First-principles data

amorphous 1:2:1 indium-gallium-zinc oxide, O atom (of a hydroxyl; neighbours Ga at 1.87 Å (which has 4 O), Ga at 1.89 Å (5 O); H at 1.016 Å; 1.02 Å from the defect) at interstitial H (charge +1; as a hydroxyl; nearest metals Ga at 2.3 Å, Ga at 2.6 Å, In at 2.7 Å, Ga at 2.8 Å and In at 3.0 Å) by r2SCAN ΔSCF (remark: a learned potential made the glass; without the cell's charged background, about 0.2 eV higher per unit of positive charge) => O 1s core-level shift (CLS) from the mean O binding energy in the pristine film 1.28 eV
amorphous indium zinc oxide with an atomic In:Zn ratio of 1:3, O atom (neighbours Zn at 1.89 Å (which has 3 O), Zn at 1.91 Å (4 O), Zn at 1.92 Å (4 O); 2.89 Å from the defect) at an O vacancy holding one H (charge -1; as H on metal; the missing O was bonded to 1 In and 3 Zn; nearest metals Zn at 1.5 Å, Zn at 1.9 Å, In at 2.2 Å, Zn at 2.7 Å and Zn at 2.9 Å) by r2SCAN ΔSCF (remark: not checked against measurements; a learned potential made the glass; it may ionize in a larger cell; metals trap two of the electrons, and in HSE06 such forms are almost never as stable as charge +1; without the cell's charged background, about 0.2 eV higher per unit of positive charge) => O 1s core-level shift (CLS) from the mean O binding energy in the pristine film -0.11 eV
amorphous SiO2 on amorphous InGaZnO4, added O atom (bonded to 1 O at 1.46 Å and 1 In at 2.21 Å with an angle of 104°; 3.2 Å into the amorphous InGaZnO4 from the interface) at interstitial O (charge 0; 3.2 Å into the amorphous InGaZnO4 from the interface) in a stack by HSE06 ΔSCF (remark: atoms' shifts narrowly missed their lab check; one small model of the interface; includes a wider rearrangement of the stack) => O 1s binding energy shift relative to the average inside the defect-free amorphous InGaZnO4 1.29 eV
amorphous indium gallium oxide with an atomic In:Ga ratio of 1:5, O atom (neighbours Ga at 1.93 Å (which has 5 O), Ga at 1.95 Å (5 O), In at 2.08 Å (5 O), Ga at 2.29 Å (5 O); 2.43 Å from the defect) at interstitial H (charge -1; as H on metal; nearest metals Ga at 1.5 Å, In at 2.2 Å, Ga at 2.7 Å, Ga at 3.1 Å and Ga at 3.2 Å) by HSE06 ΔSCF on r2SCAN geometries (remark: not checked against measurements; a learned potential made the glass; usually not the lowest form at this charge; without the cell's charged background, about 0.2 eV higher per unit of positive charge) => O 1s core-level shift (CLS) from the mean O binding energy in the pristine film -0.58 eV
GaN(10-10), with one NH2 on each top Ga and one H on each top N, O atom (in C5H7O2, which has no bond to the surface; bonded to C; accepting 3 H bonds from N; one of 2 alike) of reacted acetylacetone (enol) (split into C5H7O2 (with no bond to the surface) and H (on N)), coverage 1.01 per nm² by PBEsol ΔSCF on r2SCAN+rVV10 geometries (remark: not checked against measurements; other products may be lower) => O 1s core-electron binding energy (CEBE) shift referenced to O attached to C in an isolated Hacac molecule -2.34 eV
amorphous Al2O3 film on amorphous In3GaZn2O8, O atom (bonded to 1 H at 0.98 Å, 1 Ga at 1.97 Å, 1 Zn at 2.02 Å and 1 In at 2.42 Å; bonded to the added H; 1.6 Å into the amorphous In3GaZn2O8 from the interface) at an In vacancy with added H (charge +1; spin moment 1 μB; 1.6 Å into the amorphous In3GaZn2O8 from the interface) in a stack by HSE06 ΔSCF (remark: atoms' shifts narrowly missed their lab check; one small model of the interface; the mean of any spin-split line; the passivant doesn't stay bonded at the defect) => O 1s BE shift vs. the same atom without the defect 2.36 eV
amorphous 1:1:2 indium-gallium-zinc oxide, O atom (of a hydroxyl; neighbours Zn at 2.04 Å (which has 4 O), Zn at 2.07 Å (4 O), In at 2.36 Å (5 O); H at 0.966 Å; 0.97 Å from the defect) at an O vacancy holding two H (charge +2; as one H on metal and a hydroxyl; the missing O was bonded to 1 In, 1 Ga and 2 Zn; nearest metals Zn at 2.0 Å, Zn at 2.0 Å, In at 2.2 Å, Ga at 2.4 Å and Zn at 3.4 Å) by HSE06 ΔSCF on r2SCAN geometries (remark: a learned potential made the glass; without the cell's charged background, about 0.2 eV higher per unit of positive charge) => O 1s core-level shift (CLS) from the mean O binding energy in the pristine film 1.94 eV
amorphous Al2O3 film on amorphous InGaZn4O7, O atom (bonded to 3 Al at 1.83 Å; 2.5 Å from the defect's centre; 5.0 Å into the amorphous Al2O3 from the interface) at an O vacancy with added N (charge -1; 5.3 Å into the amorphous Al2O3 from the interface) in a stack by r2SCAN ΔSCF on HSE06 geometries (remark: atoms' shifts narrowly missed their lab check; one small model of the interface) => O 1s BE shift vs. the same atom without the defect -1.21 eV